DFT results

TiReSi (space group P-62m, hexagonal), (10-10) face, 13.7 Å film by PBEsol -> nearest-neighbor distance averaged over all atoms 2.480 angstrom, film thickness (nucleus to nucleus) 11.94 angstrom, minimum nearest-neighbour distance 2.385 angstrom
NaTl-type LiZn (space group Fd-3m, cubic), (111) face, 7.0 Å film by PBEsol -> nearest-neighbor distance averaged over all atoms 2.544 angstrom, film thickness (nucleus to nucleus) 6.338 angstrom, minimum nearest-neighbour distance 2.520 angstrom